compound, system, functional, remark, ¹⁷O quadrupolar coupling constant C_Q [MHz]
amorphous InGaZnO4 quenched at 270 K/ps, "O atom (bonded to 3 In and 1 Ga; 2.52 Å from the defect) at an O vacancy holding one H (charge +1; as H on metal; the missing O was bonded to 2 In, 1 Ga and 1 Zn; nearest metals In at 2.0 Å, Zn at 2.2 Å, In at 2.8 Å, Ga at 3.3 Å and Ga at 3.5 Å)", HSE06 on r2SCAN geometries, such values missed their lab check; a learned potential made the glass; includes a lasting rearrangement of the glass, -2.35